* Cr₄Re(001) [I4/m]: r²SCAN surface energy per unit area 2.70 J/m2
* Ti₂SiAs₃(001) [P4̄m2], slab: large: RPBE energy of hydrogen adsorption with the revised Perdew–Burke–Ernzerhof (RPBE) functional -0.24 eV, energy of adsorption of OH (GGA-RPBE) 0.25 eV, RPBE adsorption energy of H relative to that of OH -0.49 eV
* scheelite GdTaO₄(001): r²SCAN electron affinity at the semilocal level 2.87 eV, depth of the valence band maximum below the vacuum level in semilocal DFT 7.76 eV
* ScNbC₂(101̄4) [R3̄m]: r²SCAN (remark: on (10−14), next to C) E_ads(dissociated H₂, adjacent fragments, r2SCAN) -1.17 eV
* Ga₄AsP₃ [P4̄3m]: r²SCAN magnetic moment per atom 0.00 μ_B/atom
* In₂SeS [P3m1]: HSE theoretical Eg (direct) 1.88 eV, theoretical band gap in the presence of spin-orbit coupling 0.94 eV
* Sr₂₃CuHf₄O₃₂ [Cm]: r2SCAN0 (remark: the magnetic order is undecided) maximum local magnetic moment 0.72 μB, saturation magnetization 0.01 T
* CO(100) [Pnma]: r2SCAN+rVV10 surface energy per unit area 0.05 J/m2